DFT results

crystal & system & functional & remark & result \\
\hline
a free-standing (001) film of 6 cation layers cut from antipolar orthorhombic (Pbca) HfO2 & indexed on a 10.0 × 5.2 × 5.0 Å cell, at +1.5% biaxial strain, bare & r²SCAN+rVV10 & not checked against measurements & average net cation charge from Bader analysis in cation layer 1 from the surface, mean of both surfaces 2.58 e; average net cation charge from Bader analysis in cation layer 2 from the surface, mean of both surfaces 2.66 e; average net cation charge from Bader analysis in cation layer 3 from the surface, mean of both surfaces 2.67 e \\
a free-standing (101) film of 7 cation layers cut from polar orthorhombic (Pca21) ZrO2 & polar axis c, bare & r²SCAN+rVV10 & not checked against measurements; it may have no barrier to the lower form; only metastable & mean QTAIM charge of the cations in cation plane 1 from the surface at the positive end of the polarization 2.57 e; mean QTAIM charge of the cations in cation plane 2 from the surface at the positive end of the polarization 2.64 e; mean QTAIM charge of the cations in cation plane 3 from the surface at the positive end of the polarization 2.67 e; mean QTAIM charge of the cations in cation plane 4 from the surface at the positive end of the polarization 2.68 e; mean QTAIM charge of the cations in cation plane 5 from the surface at the positive end of the polarization 2.69 e; mean QTAIM charge of the cations in cation plane 6 from the surface at the positive end of the polarization 2.67 e \\
a free-standing (001) film of 6 cation layers cut from polar orthorhombic (Pca21) Hf0.5Zr0.5O2 & polar axis c, Hf and Zr in alternate planes, with 2 × (OH⁻ added on the positive face and H⁺ added on the negative face) per 26 Å² cell, faces named by its polarization as cut & r²SCAN+rVV10 & not checked against measurements; the film left that phase as it relaxed, and what it became depends on the search & mean QTAIM charge of the cations in cation plane 1 from the surface at the positive end of the polarization 2.64 e; mean QTAIM charge of the cations in cation plane 2 from the surface at the positive end of the polarization 2.66 e; mean QTAIM charge of the cations in cation plane 3 from the surface at the positive end of the polarization 2.66 e; mean QTAIM charge of the cations in cation plane 4 from the surface at the positive end of the polarization 2.66 e; mean QTAIM charge of the cations in cation plane 5 from the surface at the positive end of the polarization 2.66 e; mean QTAIM charge of the cations in cation plane 6 from the surface at the positive end of the polarization 2.64 e \\